First-principles data

Calculations on RhZr4Ge in I422, #97 with r²SCAN+SOC yield a density of states within about 0.2 eV of the Fermi level of 0.919 states/eV per atom.

With r²SCAN, we obtain for Zr2GaC in R-3m a density of states within about 0.2 eV of the Fermi level of 0.308 states/eV per atom and a mean Fermi velocity of 5.672 10⁵ m/s.

Calculations on a (001)-oriented WTi4 surface in P21/m, #11 (20.7 Å slab) with r²SCAN yield a density of states within about 0.2 eV of the Fermi level of 1.308 states/eV per atom.

Calculations on Al3Au4 in I4/mmm, #139 with r²SCAN yield a density of states within about 0.2 eV of the Fermi level of 0.124 states/eV per atom.

With r²SCAN+SOC, we obtain for a (110)-oriented Cu6Ag surface in Immm, #71 (6.3 Å slab) a density of states within about 0.2 eV of the Fermi level of 0.328 states/eV per atom.

Calculations on a thin film exposing the (010) face of In5Rh2Ba (thickness t ≈ 8 Å (ordered-cell indices), Zn substitution at the outermost In sites) with PBEsol yield a density of states within about 0.2 eV of the Fermi level of 0.624 states/eV per atom.

Calculations on a thin film exposing the (110) face of Pt2Nb (thickness ~10 Å, Ti replacing the outermost Nb atoms) with GAM yield a density of states within about 0.2 eV of the Fermi level of 0.623 states/eV per atom.

Calculations on a (001)-oriented Cu4Y3Si2 surface in C2/m, #12 (23.0 Å slab) with r²SCAN+SOC (remark: doubtful: the cells may differ in a second way, such as a distortion that only some of them made, so their differences needn't come from the stated change) yield a density of states within about 0.2 eV of the Fermi level of 0.441 states/eV per atom.

With r²SCAN, we obtain for a (0001)-oriented MnBa3N3 surface in P63/m, #176 (13.6 Å slab) a density of states within about 0.2 eV of the Fermi level of 0.327 states/eV per atom, a spin polarisation near the Fermi level of 90.66 % and a largest spin moment on one atom of 1.304 μB.

With r²SCAN+SOC, we obtain for a (101)-oriented Ti4GeSi surface in P4/mcc, #124 (3.9 Å slab) a density of states within about 0.2 eV of the Fermi level of 1.242 states/eV per atom.

With HISS, we obtain for the (010) surface of NiCu2Al2 in Cm (7.1 Å film) (remark: doubtful) a density of states within about 0.2 eV of the Fermi level of 0.231 states/eV per atom.

With PBEsol, we obtain for the (001) surface of Au5Ag2In3 in C2/c (10.3 Å film) a density of states within about 0.2 eV of the Fermi level of 0.314 states/eV per atom.

Calculations on the (001) surface of NbMoSi in Pnma (8.0 Å film) with PBEsol yield a density of states within about 0.2 eV of the Fermi level of 0.800 states/eV per atom.

Calculations on a thin film exposing the (110) face of Co2Ir3W (thickness t ≈ 8 Å (ordered-cell indices), Ru substitution at the outermost Co sites) with HISS yield a density of states within about 0.2 eV of the Fermi level of 0.490 states/eV per atom, a spin polarisation near the Fermi level of -3.42 % and a largest spin moment on one atom of 2.222 μB.

With optB88-vdW, we obtain for Cu4AuSc5 in P4/mmm, #123 a density of states within about 0.2 eV of the Fermi level of 0.738 states/eV per atom.

With PBEsol, we obtain for a (100)-oriented La5PSb4 surface in I4/mmm, #139 (9.0 Å slab) a density of states within about 0.2 eV of the Fermi level of 0.306 states/eV per atom.

Calculations on the (11-20) surface of Hf2S3 in R-3 (6.1 Å film) with PBEsol yield a density of states within about 0.2 eV of the Fermi level of 0.729 states/eV per atom.

Calculations on a (100)-oriented Ga5Co2Hf surface in I4/mmm, #139 (5.9 Å slab) with PBEsol yield a density of states within about 0.2 eV of the Fermi level of 0.824 states/eV per atom and a largest spin moment on one atom of 0.494 μB.

Calculations on a thin film exposing the (100) face of GaPtMg2Sr (thickness ~9 Å, In replacing the outermost Ga atoms) with r²SCAN yield a density of states within about 0.2 eV of the Fermi level of 0.548 states/eV per atom.

With AM05, we obtain for Mn3Ni2 in P4/mmm a density of states within about 0.2 eV of the Fermi level of 0.933 states/eV per atom, a spin polarisation near the Fermi level of -30.75 % and a largest spin moment on one atom of 3.541 μB.

With HSE06, we obtain for the (110) surface of Sc8RuCu2 in C2/m (4.5 Å film) a density of states within about 0.2 eV of the Fermi level of 0.769 states/eV per atom.

Calculations on a (110)-oriented Ga3Ru2Ca surface in Cmcm, #63 (6.0 Å slab) with r²SCAN+SOC yield a density of states within about 0.2 eV of the Fermi level of 0.625 states/eV per atom.

Calculations on a (110)-oriented Al4GaY5 surface in P4/mmm, #123 (10.1 Å slab) with r²SCAN yield a density of states within about 0.2 eV of the Fermi level of 0.553 states/eV per atom.

With HSE12s, we obtain for a (110)-oriented Sn4RhLa2 surface in Amm2, #38 (8.1 Å slab) a density of states within about 0.2 eV of the Fermi level of 0.550 states/eV per atom.

With PBEsol, we obtain for a (010)-oriented Sc3AsTe surface in P21/m, #11 (7.9 Å slab) a density of states within about 0.2 eV of the Fermi level of 0.980 states/eV per atom.

With PBEsol, we obtain for a (110)-oriented Zn4Pd5Zr surface in P4/mmm, #123 (8.5 Å slab) (remark: doubtful) a density of states within about 0.2 eV of the Fermi level of 0.516 states/eV per atom.

With MS-PBEl, we obtain for a (10-10)-oriented GaRhLa surface in P-62m, #189 (18.4 Å slab) a density of states within about 0.2 eV of the Fermi level of 0.749 states/eV per atom.

With r²SCAN+D3(BJ), we obtain for TaPdF6 in C2/m, #12 a density of states within about 0.2 eV of the Fermi level of 0.584 states/eV per atom.

With LDA, we obtain for a (11-20)-oriented ZnCuHf surface in P-6m2, #187 (12.8 Å slab) a density of states within about 0.2 eV of the Fermi level of 0.860 states/eV per atom.

With PBEsol, we obtain for a (10-10)-oriented Ga4Ag2PdBa surface in R-3m, #166 (6.3 Å slab) a density of states within about 0.2 eV of the Fermi level of 0.416 states/eV per atom.

With r²SCAN, we obtain for a (010)-oriented Fe3Si4 surface in C2/m, #12 (7.2 Å slab) a density of states within about 0.2 eV of the Fermi level of 0.578 states/eV per atom, a spin polarisation near the Fermi level of -26.00 % and a largest spin moment on one atom of 2.529 μB.

Calculations on a (110)-oriented GaFe2Mn surface in Fm-3m, #225 (7.9 Å slab) with PBEsol (remark: not the ground state) yield a density of states within about 0.2 eV of the Fermi level of 1.235 states/eV per atom, a spin polarisation near the Fermi level of 8.28 % and a largest spin moment on one atom of 2.135 μB.